Te (tellurium) [R-3, No. 148], (11-20) surface plane, Te-terminated, with Te and Te beneath, from the bulk band edges by HSE06 -> valence band maximum below the vacuum level 5.11 eV [observed: Te (P3121): ionisation energy 4.9 eV (sum of gap and electron affinity)]